Simulation summary

rhombohedral Ge2GaSbTe5 (space group R3m, No. 160) | r2SCAN+rVV10 | calculated Eg 0.00 eV
Zr2SSe3 (space group P-3m1), P-3m1 order with 25% unlike pairs | rev-vdW-DF2 (remark: doubtful: the gap is so narrow that the bands may be inverted) | electron effective mass 0.47 m₀
trigonal Mg3SSeTe (space group P3m1, No. 156), uniaxial strain ε = +1% along [11-20] | PBE | hole effective mass (harmonic mean over directions) 0.476 m₀ | strain energy per atom 0.374 meV per atom | uniaxial stress (tension positive) 0.434 GPa
MoZrTaTe6, free-standing 2D crystal | PBE | average nearest-neighbor distance ⟨dNN⟩ 2.797 Å | vertical distance between the top and bottom atoms 3.679 Å | a 6.419 Å | average distance from the Te site to its 3 nearest neighbors 2.822 Å
Al4AsN3 (space group P-43m) | HSE06 | calculated Eg 0.00 eV
Be3MnAu3Hg (space group R3) | PBEsol | a 7.081 Å | unit-cell edge length c 7.729 Å | crystal density 12.96 g/cc | average nearest-neighbor distance ⟨dNN⟩ 2.437 Å | shortest Be nearest-neighbour distance 2.367 Å | longest Be bond length in the first coordination shell 2.789 Å
orthorhombic TaTiRu2Rh2Co2 (space group Pmmm, No. 47), under biaxial strain of -1.2% in the (001) plane | PBEsol | a 3.645 Å | cell parameter along the b axis 3.736 Å | unit-cell edge length c 7.639 Å | crystal density 12.05 g/cc | average nearest-neighbor distance ⟨dNN⟩ 2.610 Å | shortest Ta nearest-neighbour distance 2.610 Å
monoclinic Ge5Si9 (space group C2, No. 5), +1.6% biaxial strain parallel to (001), zero out-of-plane strain | Tersoff (force field) | strain energy per atom 6.868 meV per atom | ⟨σ∥⟩ (tension positive) 3.191 GPa
inverse perovskite LiBaF3, strained +4.5% in shear between [110] and [001] | LDA | wavenumber of the lowest-lying optical phonon at the Brillouin zone centre (negative if imaginary) 134.1 1/cm
SnPtS2Se2, free-standing 2D crystal, uniaxial ΔL/L0 = +0.5% along the in-plane direction orthogonal to a shortest lattice vector | PBE0@PBE | calculated minimum vertical band gap 2.686 eV
phenacite-type Ge3N4 | PBE+D3(BJ) | average volume per atom 12.8 Å³/atom
antiperovskite Ca3PbO (space group Pm-3m, No. 221), uniaxial strain ε = +2% along [110] | MACE-MPA-0 (machine-learned potential) (remark: without LO-TO splitting) | ω_max(Γ) 257 1/cm
Li3VO4 (space group Pmn21) | PBE (remark: doubtful) | electron effective mass 7.21 m₀
C15 Laves phase BaPd2 | r2SCAN (remark: without LO-TO splitting) | ω_max(Γ) 185 1/cm
rhombohedral ordered Ta0.2Nb0.8C (space group R-3m, No. 166) | r2SCAN (remark: doubtful: it includes the strain energy of another functional's geometry) | enthalpy of formation -0.71 eV per atom
orthorhombic ordered Sn0.4Si0.1Ge0.5 (space group Imm2, No. 44), under biaxial strain of -1.5% in the (001) plane | rev-vdW-DF2 | DOS within ~0.2 eV of EF 0.092 states/eV per atom